Ti2Ge [I4/mmm, no. 139], Pb-on-Ge substitution, 1 of 10 replaced; rVV10; DOS near EF (about ±0.4 eV): 0.986 states/eV per atom
TaMo7 [R-3m, no. 166], (10-10) surface plane, 6.4 Å thick film; HSE12s; computed bandgap energy: 0.0 eV
CaTi2O4 [Cmcm]; optB88-vdW; DOS near EF (about ±0.4 eV): 0.446 states/eV per atom
Y2ZnMnO6 [C2/m, no. 12], neutral O self-interstitial, 40-site supercell, all Δμ = 0 relative to the elemental phases; DFT (PBEsol); defect formation energy: 3.0 eV
G-phase Ti6Ni7Al16, neutral antisite Ni on the Al sublattice (12-fold site), 29-site supercell, all Δμ = 0 relative to the elemental phases; DFT (PBEsol); defect formation energy: 0.3 eV
TiMoFe [Imma, no. 74]; DFT (PBEsol); computed bandgap energy: 0.0 eV
Au2AgAl [P4/mmm, no. 123], (110) surface plane, 6.6 Å thick film; hybrid DFT (HSE06); workfunction: 4.6 eV
Ti5TaSb2 [P-4m2, no. 115], neutral antisite Ta on the Sb sublattice, 32-site supercell, all Δμ = 0 relative to the elemental phases; r2SCAN+SOC; defect formation energy: 1.1 eV
Sn5BiSe6 [C2/m], Pb substituting for Sn (site 3 of 3), 1 in 20; optB88-vdW (remark: doubtful: the cells may differ in a second way, such as a distortion that only some of them made, so their differences needn't come from the stated change); DOS near EF (about ±0.4 eV): 0.329 states/eV per atom
SnHf2MoS8 [C2/m, no. 12], neutral antisite Sn on the Hf sublattice, supercell of 24 atoms; DFT (PBEsol); DOS near EF (about ±0.4 eV): 0.378 states/eV per atom
tetragonal antiperovskite Cr3NAs; DFT (r2SCAN); DOS near EF (about ±0.2 eV): 0.668 states/eV per atom; spin polarization around the Fermi energy: 19.04 %; maximum local spin moment: 2.421 μB
ThSi2-type YSi2, Mg-on-Si substitution, 1 of 20 replaced; BEEF-vdW; DOS near EF (about ±0.4 eV): 0.422 states/eV per atom